Computed values

| Crystal | Functional | Result |
|---|---|---|
| monoclinic Pb2O3 (100)/cubic GaAs (110) | r2SCAN+rVV10 with HSE06 band edges | valence-band offset (Pb2O3 minus GaAs) -0.75 eV; conduction-band offset (Pb2O3 minus GaAs) -0.07 eV |
| α-SeO2 (100)/trigonal GaPO4 (0001) | r2SCAN+rVV10 with HSE06 band edges | valence-band offset (SeO2 minus GaPO4) -1.03 eV; conduction-band offset (SeO2 minus GaPO4) -2.72 eV |